Simulation summary

formula; symmetry; system; theory; remark; width-normalised Sharvin conductance G_Sh/W [G₀/nm]; area-specific ballistic conductance G_bal/A [×10¹⁵ S/m²]; per-area ballistic conductance ratio (G/A)/(G/A)_bulk; conductivity relative to bulk at the same constant relaxation time
tungsten monocarbide; #187; suspended (11-20)-oriented film, 0.44 nm in thickness,, 3 monolayers, 300 K, transport along [1-100]; PBEsol + non-self-consistent spin-orbit coupling on rescaled r2SCAN geometries; "not checked against measurements; functionals differ widely on its moments"; 2.42; 0.430; 1.44; 0.686